Compound  Space group  Method  Result
Ga7La3Pd4  C2/m, No. 12  DFT-r2SCAN  La 5d projected DOS at the Fermi level (states/eV per La atom) 0.65; La 4f projected DOS at the Fermi level (states/eV per La atom) 0.084; Pd 4d projected DOS at the Fermi level (states/eV per Pd atom) 0.17; Ga 4s projected DOS at the Fermi level (states/eV per Ga atom) 0.043; Ga 4p projected DOS at the Fermi level (states/eV per Ga atom) 0.40
BaSe2Te  C222, No. 21  r2SCAN+rVV10  g(EF) 0.18 per eV per atom
Ba2Ge4InZn3  P-4m2, No. 115  DFT-r2SCAN  nearest-neighbour bond length d(Zn–Ge) 2.58 Å; nearest-neighbour bond length d(In–Ge) 2.76 Å; nearest-neighbour bond length d(Ba–Ge) 3.46 Å
AuCoMn2  P4/mmm, No. 123  DFT-r2SCAN  wavelength of the reflectance dip 460 nm; reflectivity at the dip wavelength 49 %